| Crystal | Symmetry | System | Functional | Remark | Result |
|---|---|---|---|---|---|
| ordered Mg<sub>0.125</sub>Zn<sub>0.875</sub>O | No. 156 | - | revPBE | - | calculated largest eigenvalue gap in the neighborhood of the Fermi level 1.221 eV; calculated energy gap between occupied and unoccupied states 1.221 eV |
| ordered HfSiSe<sub>0.5</sub>S<sub>0.5</sub> | No. 99 | Te on the S site (TeS), 1 in every 4 substituted | rev-vdW-DF2 | doubtful: it includes the strain energy of another functional's geometry | ΔE<sub>sub</sub> 2.69 eV |
| HfTiCO | No. 160 | Sn on the Ti site (SnTi), 1 in every 7 substituted | GGA-PBEsol | - | N(E) within ~0.4 eV of E<sub>F</sub> 0.327 states/eV per atom |
| Ag<sub>2</sub>Cu<sub>2</sub>Al | No. 107 | (110)-oriented surface, 6.3 Å thin film | PBE+D4 | - | work function 4.57 eV |